DFT results

| crystal | functional | remark | SD of ε(+2/0) over sites at the valence band top [eV] | SD of ε(+2/+1) over sites at the valence band top [eV] | inter-site SD of the +2/0 charge transition level (CTL) with respect to E_VBM, for sites at the top of the VB [eV] | inter-site SD of the +2/+1 charge transition level (CTL) with respect to E_VBM, for sites at the top of the VB [eV] |
|---|---|---|---|---|---|---|
| self-trapped holes (a peroxide at charge +2) in amorphous InGaZnO4 of low density (5.53 g/cm³) | HSE06 (relaxed in HSE06) | a learned potential made the glass; not checked against measurements, and a related check on crystals missed | 0.23 | 0.55 | 0.24 | 0.54 |